Simulation summary

formula	case	functional	remark	base-10 logarithm of the per-site rate (s⁻¹, per free site) of barrier crossing from the gas at 1 Torr and 100 °C	base-10 logarithm of the per-site rate (s⁻¹, per free site) of barrier crossing from the gas at 1 Torr and 200 °C	base-10 logarithm of the per-site rate (s⁻¹, per free site) of barrier crossing from the gas at 1 Torr and 300 °C	base-10 logarithm of the per-site rate (s⁻¹, per free site) of barrier crossing from the gas at 1 Torr and 400 °C	log10(k/s⁻¹) from the adsorbed state at 100 °C	log10(k/s⁻¹) from the adsorbed state at 200 °C
amorphous SiO2 with 4.1 OH per nm²	reaction O-SiMe(OMe)2* + H2O → O-SiMe(OH)(OMe)* + MeOH (co-reactant's ligand exchange; following O-H* + SiMe(OMe)3 → O-SiMe(OMe)2* + MeOH; the grafted Si is bonded to one O of the surface), 1.45 nm² cell	transition-state theory on HSE06-D3(BJ)//r2SCAN+rVV10	r2SCAN+rVV10 missed its lab check on barriers; one patch of a glass that a learned potential made	-7.9	-6.1	-4.9	-4.0	-3.2	-0.2